Computed values

Task: estimate the r2SCAN result for TiAl2 [I4_1/amd, #141] (at 5 GPa).
Answer: lattice parameter a 3.896 Å, c-axis length 23.85 Å, calculated density 3.736 g/cm^3, average nearest-neighbor distance 2.694 Å, min. Ti–1NN distance 2.695 Å and distance from Ti to its farthest first-shell neighbor 2.966 Å
Measurements on TiAl2 (I41/amd) at ambient pressure find a density of 3.512 g/cm³ (X-ray density). Measurements on TiAl2 (r-TiAl2, HfGa2 type, I41/amd) at ambient pressure find a = 3.971, c = 24.313 Å.

Task: estimate the PET-OMAD-S (machine-learned potential) result for NbSiC2 [P63mc] (remark: without LO-TO splitting).
Answer: maximum zone-center phonon frequency (no LO-TO splitting) 719 cm-1

Task: estimate the PET-MAD-S 1.6 (machine-learned potential) result for Cs2TaCl4I2 [I4/mmm, #139].
Answer: bulk modulus B 11 GPa

Q: What does MACE-MPA-0 (machine-learned potential) give for Ti5Nb [P6/mmm]?
A: The V/N is 17.3 Å³ per atom.